[rev-vdW-DF2] CH₂CO on Si-terminated MnP-type RhSi(011), axes b < a < c: shortest bond from adsorbate C to surface Si = 2.05 Å, shortest bond from adsorbate C to surface Rh = 2.02 Å, shortest bond from adsorbate O to surface Si = 1.79 Å, C-H bond length within the adsorbate = 1.10 Å, C-C bond length within the adsorbate = 1.45 Å, C-O bond length within the adsorbate = 1.32 Å
[rev-vdW-DF2] CH₂CHC on Si-terminated Mo₃Si(110): shortest bond from adsorbate C to surface Si = 1.85 Å, shortest bond from adsorbate C to surface Mo = 2.16 Å, longest C-C bond length within the adsorbate = 1.52 Å, C-H bond length within the adsorbate = 1.10 Å
[rev-vdW-DF2] Ti(cyclo[CCHCHCHCH])Cl3 adsorbed on Si-terminated C54-TiSi2(111): shortest bond from adsorbate C to surface Si = 1.88 Å, shortest bond from adsorbate Cl to surface Ti = 2.80 Å, longest Ti-C bond length within the adsorbate = 2.38 Å, longest C-C bond length within the adsorbate = 1.44 Å, longest Ti-Cl bond length within the adsorbate = 2.32 Å
[rev-vdW-DF2] CH₃CCH₂ on Si-terminated NiSi₂(111): shortest bond from adsorbate C to surface Si = 1.90 Å, longest C-H bond length within the adsorbate = 1.10 Å, longest C-C bond length within the adsorbate = 1.50 Å
[rev-vdW-DF2] adsorbed CHCHCHCH on Si-terminated tetragonal MoSi₂(112): shortest bond from adsorbate C to surface Si = 1.82 Å, shortest bond from adsorbate C to surface Mo = 2.41 Å, longest C-H bond length within the adsorbate = 1.10 Å, longest C-C bond length within the adsorbate = 1.48 Å
[rev-vdW-DF2] CHCHCHCHCH adsorbed on the Co/Si termination of CoSi(100): shortest bond from adsorbate C to surface Si = 1.88 Å, shortest bond from adsorbate C to surface Co = 2.08 Å, longest C-C bond length within the adsorbate = 1.42 Å
[rev-vdW-DF2] CH3CHCHC adsorbed on Ni/Si-terminated NiSi(010) (axes b < a < c): shortest bond from adsorbate C to surface Si = 1.90 Å, shortest bond from adsorbate C to surface Ni = 2.24 Å, longest C-C bond length within the adsorbate = 1.53 Å, longest C-H bond length within the adsorbate = 1.11 Å
[rev-vdW-DF2] CH2CHCH adsorbed on Ni-terminated δ-Ni2Si(100) (axes b < a < c): shortest bond from adsorbate C to surface Si = 1.86 Å, shortest bond from adsorbate C to surface Ni = 2.00 Å, longest C-H bond length within the adsorbate = 1.10 Å, longest C-C bond length within the adsorbate = 1.44 Å